Pt(100) (Fm-3m) on K2MgH4(001) (I4/mmm) by r²SCAN+rVV10 => shortest interatomic distance across the interface 1.64 Å, interfacial dipole shift 5.30 eV
Pd2Si on Ge(111) by r²SCAN with HSE06 band edges => n-SBH 0.667 eV, p-SBH -0.0140 eV